Simulation summary

R-diniobium pentoxide (space group No. 12) by DFT (LDA) -> CBM effective mass 0.65 m_0; vs experimental value: Nb2O5 (α): electron mass 4 m_e (oxygen-deficient, n-type, Seebeck effect)
trigonal Pb2CdBeS4 (space group No. 156), constrained to the Pb2CdBeSe4 lattice by DFT (r2SCAN) -> CBM effective mass 0.97 m_0
Rb2PdH6 (space group Fm-3m), -1% biaxial strain in the (001) plane by vdW-DF-C09 (remark: doubtful) -> CBM effective mass 0.81 m_0
orthorhombic BaSrZr2O6 (space group No. 38), +2% (100) biaxial strain, out-of-plane dimension fixed by DFT-PBEsol (remark: doubtful: the result may have an error that comes from the set-up or the analysis) -> CBM effective mass 0.60 m_0
triclinic C14H10N4O4 (space group No. 2), at a pressure of 0.5 GPa by r2SCAN+D3(BJ) -> CBM effective mass 3.41 m_0
rhombohedral LuBiC3N6 (space group No. 146), +2% (0001) biaxial strain, out-of-plane dimension fixed by DFT-PBEsol -> CBM effective mass 1.12 m_0
triclinic C20H14N2 (space group No. 2) by vdW-DF2 -> CBM effective mass 3.57 m_0
trigonal BeCd5Te6 (space group No. 156) by hybrid DFT (HSE06) -> CBM effective mass 0.12 m_0